r²SCAN+rVV10 run on hydroxylated α-Al2O3(0001), with 15.3 bridging OH per nm², reaction O-H* + TiCp(NMe2)3 → O-Ti(C5H5)(NMe2)2* + HNMe2 (first ligand exchange), 1.37 nm² cell (remark: other bonds change too) finished: zero-point energy correction to the reaction energy (separated reactants to separated products) = -0.02 eV
r²SCAN+rVV10//rev-vdW-DF2 run on Si2Cl6 adsorbed on the Co/Si-terminated (100) surface of CoSi precovered with 1.3 iPr-amd per nm², 1.56 nm² cell, iPr-amd: N,N'-diisopropylacetamidinate (remark: the same calculation in rev-vdW-DF2 missed its lab check on clean surfaces; an adsorbed state may be short-lived; the slab's lower magnetic state isn't used; the clean surface's cell may differ in width) finished: coverage-induced change in adsorption energy from the clean surface (positive if weaker) = 0.34 eV
PBEsol on r²SCAN geometries run on HfN [Fm-3m], Fe diffusion by exchange with a vacancy, on the N sublattice, in a pair with one N vacancy (remark: the same calculation in r2SCAN missed its lab check) finished: diffusion activation energy at constant vacancy concentration = 2.64 eV
DFT (r2SCAN) run on amorphous form of In2O3, In atom (bonded to 5 O; 3.70 Å from the defect) at interstitial H (charge +1; as a hydroxyl; nearest metals In at 2.5 Å, In at 2.6 Å, In at 2.6 Å, In at 3.0 Å and In at 3.4 Å) (remark: such values missed their lab check, which had only other elements; a learned potential made the glass) finished: ¹¹⁵In NQCC (C_Q) = 146 MHz, asymmetry parameter of the nuclear quadrupole interaction = 0.32
r²SCAN+rVV10 run on H/Si(110) (1 ML, one H on each top Si), surface Si atom (bonded to H and 2 Si, and to O of the adsorbate; 1.4 Å above the adsorbate-free surface's top heavy atom) beside reacted RuO4 (split into HO3Ru (with H from the slab, on Si) and O (on Si)), 0.80 nm⁻² coverage (remark: other products may be lower) finished: Si–H bond length = 1.49 angstrom, silicon–silicon bond length = 2.36 angstrom, Si(surface)-O(adsorbate) bond distance = 1.63 angstrom
DFT (r2SCAN) run on an extra Mo atom in amorphous Y2Si2O7, charge +1, Fermi level at mid-gap, mean over cells' lowest sites (remark: not checked against measurements; a learned potential made the glass) finished: insertion energy relative to bulk Mo = 2.87 eV, E_sol vs. isolated Mo atom = -2.75 eV
hybrid DFT (HSE06) run on wurtzite ZnO [P63mc], O-site As (AsO), spin state with total moment 2 μB for defect charge +1 and 1 μB for defect charge 0 finished: configuration-coordinate difference ΔQ between the q = +1 and q = 0 equilibrium geometries = 2.80 amu^½ Å, maximum atomic displacement between charge states +1 and 0 = 0.21 angstrom
ωB97M-V/SMD//B3LYP-D4 run on aqueous HO2⁻ oxidizing the Si-Si bond of the SiGe model cluster SiF3-Si(SiH3)(GeH3)2, with 3 more explicit water molecules and 1 mol dm⁻³ etchant, oxidation in more than one step, not the most favourable route found (remark: this method missed its lab check; rough, as a constrained structure stands in for a saddle) finished: Gibbs free energy of activation ΔG‡ at 25 °C for the greatest climb from the reactants or any previously reached minimum = 53.3 kJ mol⁻¹
DFT (r2SCAN) run on beta-Si3N4, Si-site C adjacent to Si-site C (CSi–CSi), most stable geometry for each charge state (remark: the supercell may bias an open shell's anisotropy; not checked against measurements) finished: lowest principal value of the force dipole tensor at defect charge q = +1, Fermi level at the top of the valence band (positive when it dilates the crystal) = -39.1 eV, elastic dipole tensor, middle principal component, q = +1, EF at VBM, positive if the defect expands the lattice = -26.0 eV, maximum eigenvalue of the elastic dipole tensor Pij for q = +1 and EF = E_VBM (positive = expansive) = -8.3 eV
RPBE run on Al transport along the Σ9 (114) symmetric [1-10]-tilt grain boundary in face-centered cubic Cu (remark: the same calculation in r2SCAN missed its lab check) finished: E_segr vs the solute in its ground-state site in bulk Cu (<0 = bound) = -0.03 eV
DFT (r2SCAN) run on F-43m ZnTe host with nitrogen incorporated at 3.12% of the tellurium lattice positions (5.6×10²⁰ cm⁻³), non-SOC calculation, ordered array of charge-neutral dopants, undoped r2SCAN+rVV10 cell parameters (remark: the same calculation in HSE06 missed its lab check) finished: computed change in Eg on adding as many holes to the undoped host in jellium = 0.010 eV, optical band gap widening (undoped host, same hole concentration, jellium background) = 0.300 eV, Drude effective mass of the pure host with as many valence-band holes on a homogeneous negative background = 0.525 m₀, unscreened plasma frequency ħω_p (undoped host, same hole density, compensating jellium) = 1.21 eV
r²SCAN+rVV10 run on a free-standing (-111) film of 6 cation layers cut from monoclinic (P21/c) ZrO2, bare, doped with 1 Ba for Zr and 1 O vacancy per 44 Å² cell, dopants in the middle layers (remark: not checked against measurements) finished: Ba incorporation energy per Ba (rock-salt BaO in, monoclinic ZrO2 out) = 1.789 eV per Ba, absolute change on doping in the vacuum-level difference between the two faces = 0.25 eV
DFT-PBEsol run on single-layer SnS-type Sn2STe with upper Sn/S and lower Sn/Te atoms, relaxed from a polar initial structure (remark: not checked against measurements) finished: effective charge per metal atom averaged over the polar displacement = 4.7 e
DFT (r2SCAN) run on amorphous In-Ga oxide (In:Ga = 1:1), O atom (bonded to 2 In and 1 Ga; 3.47 Å from the defect) at interstitial H (charge -1; as a hydroxyl; nearest metals Ga at 2.3 Å, In at 2.6 Å, In at 2.7 Å, Ga at 2.7 Å and Ga at 2.7 Å) (remark: such values missed their lab check; a learned potential made the glass; metals trap two of the electrons, and in HSE06 such forms are almost never as stable as charge +1; includes a lasting rearrangement of the glass) finished: ¹⁷O quadrupole coupling constant (C_Q) = 2.89 MHz, asymmetry parameter of the nuclear quadrupole interaction = 0.71
DFT (r2SCAN) run on low-density a-InGaZnO4 model with ρ = 4.75 g·cm⁻³, Zn atom (bonded to 4 O; 3.51 Å from the defect) at an O vacancy holding two H (charge 0; as two H on metals; the missing O was bonded to 1 In and 3 Zn; nearest metals Zn at 1.8 Å, In at 1.9 Å, Zn at 2.0 Å, Zn at 3.2 Å and Zn at 3.2 Å) (remark: such values missed their lab check; a learned potential made the glass; includes a lasting rearrangement of the glass; the sign means little, as η is near 1) finished: QCC C_Q for Zn-67 = -24.7 MHz, asymmetry parameter of the nuclear quadrupole interaction = 0.94
TASK run on regular C-C bond with added NH near the interface of SiO2 on the polar faces of 4H-SiC (model 4), 1.1 Å into the 4H-SiC from its (0001) silicon-face interface with SiO2 (interface 1) (remark: one site in one model; one charge is only metastable; a lower structure may be missing; the defect moves or rebonds away from this site; its depth differs with its charge; the same calculation in HSE06 missed its lab check) finished: position of the +2/+1 charge transition level relative to the valence-band maximum of 4H-SiC = -0.96 eV